Si-centred dangling bond with O₂Si back-bonds near the interface of SiO₂ grown on Si(111), 1.4 Å into the amorphous SiO2 from interface 1, total charge 0, reaction: Si• + NH3 → Si-NH2 + H
functional: HISS
remark: one path at one site in one model; the bonds that change differ from those named; the released atom ends up bonded, not free; only one step of a longer route, starting from an intermediate; not checked against measurements
ETS − EFS: 0.45 eV